Calculated properties

Within DFT-PBEsol, B$_4$Al$_2$Sb$_2$PN$_3$ (space group Pm) is found to have a DOS near E$_F$ (about ±0.4 eV) of 0.157 states/eV per atom. Mn$_2$Ta Laves phase was studied in DFT-PBE, where its DOS near E$_F$ (about ±0.4 eV) equals 1.387 states/eV per atom and its spin polarisation near the Fermi level equals 0.58 %. palladium selenide (PdSe) (space group P4$_2$/m) was studied in DFT-PBE, where its DOS near E$_F$ (about ±0.4 eV) equals 0.251 states/eV per atom. rubidium lithium telluride (Rb$_2$LiTe$_3$) (space group Cmcm) was studied in PW91 (remark: doubtful), where its DOS near E$_F$ (about ±0.4 eV) equals 0.434 states/eV per atom. Within PBE+SOC, ordered Hf$_{0.5}$Ti$_{0.5}$CuGe (space group Cmmm) is found to have a DOS near E$_F$ (about ±0.4 eV) of 0.372 states/eV per atom. Mo$_3$VTe$_2$S$_6$ (space group Pm) (+1.6% [100] uniaxial strain) was studied in rVV10, where its DOS near E$_F$ (about ±0.4 eV) equals 0.436 states/eV per atom, its ΔE vs. the undeformed cell equals 2.329 meV/atom and its axial stress under uniaxial loading (tensile positive) equals 2.240 GPa. Within DFT-PBE, zirconium platinum germanide (ZrPtGe) (space group P$\bar{4}$3m) is found to have a DOS near E$_F$ (about ±0.4 eV) of 0.674 states/eV per atom. Within MS2, TaSiC$_2$ (space group P3m1) is found to have a DOS near E$_F$ (about ±0.4 eV) of 0.347 states/eV per atom. Within LDA (VWN), Pt$_3$ReSSe$_7$ (space group P3m1) is found to have a DOS near E$_F$ (about ±0.4 eV) of 0.420 states/eV per atom. tin silicide (Sn$_2$Si$_5$) (space group R3m) (cell parameters taken from Ge$_2$Si$_5$) was studied in DFT-PBEsol, where its DOS near E$_F$ (about ±0.4 eV) equals 0.177 states/eV per atom. ordered Zr$_{0.5}$Ti$_{0.5}$Si$_2$ (space group Pmmn) ((010) in-plane biaxial strain of +2%) was studied in DFT-PBE, where its DOS near E$_F$ (about ±0.4 eV) equals 0.290 states/eV per atom, its ΔE vs. the undeformed cell equals 9.085 meV/atom and its average in-plane stress (tensile positive) equals 4.530 GPa. indium silver oxide (InAg$_7$O$_4$) (space group C2/m) was studied in DFT-PBE (remark: doubtful: the average over energy may be far from the value at the Fermi level itself, and can even change the other way), where its DOS near E$_F$ (about ±0.4 eV) equals 0.088 states/eV per atom. the Co-Au-In compound CoAuIn$_2$ (space group Cmmm) ((100) in-plane biaxial strain of +3%) was studied in DFT-PBE (remark: doubtful: the average over energy may be far from the value at the Fermi level itself, and can even change the other way), where its DOS near E$_F$ (about ±0.4 eV) equals 0.663 states/eV per atom and its spin polarisation near the Fermi level equals -42.44 %. HfZr4Ti3Si8 (space group Pm) (+1.5% biaxial strain in the (001) plane) was studied in rev-vdW-DF2, where its DOS near E$_F$ (about ±0.4 eV) equals 0.381 states/eV per atom. Within LDA (VWN), the Fe-Co-Ni compound Fe$_7$CoNi$_6$ (space group P4/mmm) (+2.4% [001] uniaxial strain) is found to have a DOS near E$_F$ (about ±0.4 eV) of 1.108 states/eV per atom, a spin polarisation near the Fermi level of -7.84 % and a maximum site-projected spin moment of 2.419 μ_B. In (space group C2/m) was studied in DFT (LDA), where its DOS near E$_F$ (about ±0.4 eV) equals 0.468 states/eV per atom. Within DFT-PBE, hafnium vanadium nitride (Hf$_2$VN$_3$) (space group Immm) (FM state) is found to have a DOS near E$_F$ (about ±0.4 eV) of 0.421 states/eV per atom, a spin polarisation near the Fermi level of 16.63 % and a maximum site-projected spin moment of 1.299 μ_B. Within DFT (LDA), ordered TiW$_{0.5}$Mo$_{0.5}$S$_4$ (space group P3m1) is found to have a DOS near E$_F$ (about ±0.4 eV) of 0.224 states/eV per atom. cementite (Fe$_3$C) (+1% [001] uniaxial strain) was studied in DFT (LDA), where its DOS near E$_F$ (about ±0.4 eV) equals 0.808 states/eV per atom, its spin polarisation near the Fermi level equals -29.88 % and its maximum site-projected spin moment equals 2.088 μ_B. hafnium molybdenum nitride (HfMoN$_2$) (space group P$\bar{6}$) was studied in WC, where its DOS near E$_F$ (about ±0.4 eV) equals 0.192 states/eV per atom. Within SCAN, Si3C2Ge (space group P3m1) is found to have a DOS near E$_F$ (about ±0.4 eV) of 0.230 states/eV per atom. SbBN$_2$ (space group P3m1) was studied in r2SCAN+rVV10, where its DOS near E$_F$ (about ±0.4 eV) equals 0.194 states/eV per atom. WTa$_2$Si$_3$C$_6$ (space group P3m1) was studied in DFT-PBE, where its DOS near E$_F$ (about ±0.4 eV) equals 0.349 states/eV per atom. Within revTPSS, Mo$_5$HfCN$_5$ (space group P3m1) ((11$\bar{2}$0) in-plane biaxial strain of -4.5%) is found to have a DOS near E$_F$ (about ±0.4 eV) of 0.400 states/eV per atom.